{"compound": "Rh (rhodium)", "space_group": "Fm-3m", "system": "cleavage along a (111) plane doped with S at Rh sites, S coverage 4.0 atoms nm⁻² or 1 per 4 primitive 1×1 cells, no net cell charge, cleavage through a 2.19 Å interlayer gap", "method": "r²SCAN", "remark": "r2SCAN probably overstates the clean faces' magnetism", "traction (at a rigid opening of 0.25 Å) [GPa]": 22.8, "traction (at a rigid opening of 0.45 Å) [GPa]": 26.6, "traction (at a rigid opening of 0.9 Å) [GPa]": 20.4, "traction (at a rigid opening of 1.4 Å) [GPa]": 11.6, "traction (at a rigid opening of 2.2 Å) [GPa]": 3.89}
{"compound": "TiN (titanium nitride)", "space_group": "Fm-3m", "system": "(100) cleavage with H occupying interstitial sites on the fracture plane, H sheet, 2.79 per nm² or 1 per 4 primitive cells of the plane, charge-balanced cell, separation between atomic planes 2.12 Å apart, outermost atoms Ti and N on either side", "method": "r²SCAN", "traction (at a rigid opening of 0.25 Å) [GPa]": 25.9, "traction (at a rigid opening of 0.36 Å) [GPa]": 27.5, "traction (at a rigid opening of 0.45 Å) [GPa]": 26.8, "traction (at a rigid opening of 0.65 Å) [GPa]": 22.2, "traction (at a rigid opening of 0.9 Å) [GPa]": 15.5, "traction (at a rigid opening of 1.4 Å) [GPa]": 7.16}
{"compound": "Ga2O3 (gallium oxide)", "space_group": "C2/m", "system": "(100) cleavage with H occupying interstitial sites on the fracture plane, β-Ga2O3 prototype (b shortest, a longest, β = 104°), H density 11.29 per nm² = 2 per in-plane primitive cell, neutral cell, interplanar spacing at the cut 1.83 Å, symmetric O termination", "method": "r²SCAN", "remark": "the guests' form in the crystal is probably only metastable", "traction (at a rigid opening of 2.2 Å) [GPa]": 1.04}
{"compound": "HfS2 (hafnium disulfide)", "space_group": "P-3m1", "system": "cleavage along the (0001) plane, 1T, interplanar spacing at the cut 3.00 Å, S outermost on both halves", "method": "r²SCAN+rVV10", "traction (at a rigid opening of 1.05 Å) [GPa]": 1.30, "traction (at a rigid opening of 1.4 Å) [GPa]": 1.02, "traction (at a rigid opening of 1.9 Å) [GPa]": 0.68, "traction (at a rigid opening of 2.6 Å) [GPa]": 0.39, "traction (at a rigid opening of 3.6 Å) [GPa]": 0.20}
{"compound": "CeO2 (ceria)", "space_group": "Fm-3m", "system": "cleavage along the (311) plane, fluorite structure, cleaved between atomic layers 0.82 Å apart, both surfaces O-terminated", "method": "r²SCAN", "traction (at a rigid opening of 0.15 Å) [GPa]": 15.9, "traction (at a rigid opening of 0.3 Å) [GPa]": 25.3, "traction (at a rigid opening of 0.45 Å) [GPa]": 30.1, "traction (at a rigid opening of 0.6 Å) [GPa]": 31.7, "traction (at a rigid opening of 0.64 Å) [GPa]": 31.8, "traction (at a rigid opening of 0.8 Å) [GPa]": 30.9}
{"compound": "MoSi2 (molybdenum disilicide)", "space_group": "I4/mmm", "system": "cleavage along a (001) plane doped with Sn at Si sites, C11b, Sn areal density 2.44 atoms/nm², i.e. 1 per 4 primitive cells of the cleavage plane, no net charge, cleavage between layers separated by 1.33 Å, symmetric Si termination", "method": "r²SCAN", "traction (at a rigid opening of 0.25 Å) [GPa]": 23.5, "traction (at a rigid opening of 0.45 Å) [GPa]": 30.0, "traction (at a rigid opening of 0.6 Å) [GPa]": 31.0, "traction (at a rigid opening of 0.65 Å) [GPa]": 30.9, "traction (at a rigid opening of 0.9 Å) [GPa]": 28.0, "traction (at a rigid opening of 1.4 Å) [GPa]": 16.0}
{"compound": "BN", "space_group": "P63mc", "system": "cleavage on the (10-10) plane, wurtzite structure, cut between atomic planes 1.47 Å apart, with B and N outermost on both sides", "method": "r²SCAN", "traction (at a rigid opening of 0.15 Å) [GPa]": 56.7, "traction (at a rigid opening of 0.3 Å) [GPa]": 78.7, "traction (at a rigid opening of 0.41 Å) [GPa]": 82.5, "traction (at a rigid opening of 0.45 Å) [GPa]": 82.2, "traction (at a rigid opening of 0.6 Å) [GPa]": 75.8, "traction (at a rigid opening of 0.8 Å) [GPa]": 60.0}
{"compound": "CdS (cadmium sulfide)", "space_group": "F-43m", "system": "cleavage along the (110) plane, both surfaces Cd–S terminated, initial interplanar distance 2.08 Å at the cleavage plane", "method": "r²SCAN", "traction (at a rigid opening of 0.15 Å) [GPa]": 5.39, "traction (at a rigid opening of 0.3 Å) [GPa]": 8.36, "traction (at a rigid opening of 0.45 Å) [GPa]": 9.65, "traction (at a rigid opening of 0.56 Å) [GPa]": 9.86, "traction (at a rigid opening of 0.6 Å) [GPa]": 9.83, "traction (at a rigid opening of 0.8 Å) [GPa]": 9.09}
{"compound": "Mo", "space_group": "Im-3m", "system": "cleavage through a sheet of Se on Mo sites in the (100) plane, 2.52 Se per nm² or 1 per 4 primitive cells of the plane, neutral cell, cut between atomic planes 1.58 Å apart", "method": "r²SCAN", "remark": "r2SCAN probably overstates the clean faces' magnetism", "traction (at a rigid opening of 2.2 Å) [GPa]": 10.3}